First-principles data

According to DFT (r2SCAN), Cs$_4$RbAu$_2$H [C2/m] has a 1s orbital population per H atom (occupied states) of 1.6 and an occupied H 1s band center relative to the Fermi level of -2.84 eV.
At the DFT (r2SCAN) level, ZrNbW$_6$ [P4/mmm] shows a 4d orbital population per Zr atom (occupied states) of 3.3, an occupied Zr 4d band center relative to the Fermi level of -2.20 eV, a 4d orbital population per Nb atom (occupied states) of 4.3, an occupied Nb 4d band center relative to the Fermi level of -2.37 eV, a 5d orbital population per W atom (occupied states) of 4.9 and an occupied W 5d band center relative to the Fermi level of -2.34 eV.